Computed values

Formula & Symmetry & Theory & Density of states at the Fermi energy [per eV per atom] \\
\hline
intermetallic MgAg$_8$Au$_2$ & C2/m & r2SCAN & 0.26 \\
CaAu4Ga2Al & R-3m & r2SCAN & 0.29 \\
intermetallic Sc$_2$Mg$_2$Cu$_3$ & R-3m & r2SCAN & 0.48 \\
Ca$_4$Zn$_3$Si (calcium zinc silicide) & Pmm2 & r2SCAN & 0.55 \\